When In<sub>2</sub>Ca (Fd-3m) is calculated with DFT (r2SCAN), the shear modulus is 21 GPa and the modulus of elasticity is 55 GPa.

When Be<sub>4</sub>FeTi (P6<sub>3</sub>mc) is calculated with DFT (r2SCAN), the shear modulus is 149 GPa and the modulus of elasticity is 323 GPa.